compound	symmetry	case	method	total magnetic moment per atom [μ_B/atom]
trigonal KCoFeF₆	P321	-	PBE+U	0.22
monoclinic NaCrP₂S₇	C2	+2.4% biaxial strain in the (001) plane, other dimensions held	DFT-PBE	0.27